{"formula": "β-trisilicon tetranitride", "case": "C-C pair (C_{N}–C_{Si}), charge state +1, at the N site with 3 Si neighbors at 1.73 Å", "xc": "r²SCAN", "Bader charge of N (one atom 1.9 Å from the defect's centre) [e]": -1.85, "Bader charge of N (one atom 2.0 Å from the defect's centre) [e]": -1.85, "Bader charge of N (one atom 2.1 Å from the defect's centre) [e]": -1.80, "Bader charge of N (one atom 2.2 Å from the defect's centre) [e]": -1.90, "Bader charge of Si (one atom 2.4 Å from the defect's centre) [e]": 3.00, "Bader charge of Si (one atom 2.5 Å from the defect's centre) [e]": 3.01}
{"formula": "low-cristobalite SiO₂ (101) facet terminated by single silanols at 4.9/nm²", "case": "N atom (in C6H20GeHfN3O3; bonded to 2 C and Hf; one of 3 alike) of the adsorbed product of the step Ge-O-H* + Hf(NMe2)4 → Ge-O-Hf(NMe2)3* + HNMe2 (earlier: GeCl4 binds at O-H and loses Cl as HCl, then H2O replaces the grafted group's Cl with OH, releasing HCl (three times)), coverage = 0.61/nm2", "xc": "r2SCAN on r2SCAN+rVV10 geometries", "remark": "the product may have lower forms", "Bader charge of N (ground state) [e]": -1.30, "Bader charge of N (with the core hole, counting its charge) [e]": -1.20, "adsorbate's gain of Bader electrons with the core hole (which overstates the charge transfer)": 0.08, "range of the initial-state N 1s shifts over the like atoms (highest less lowest) [eV]": 0.12}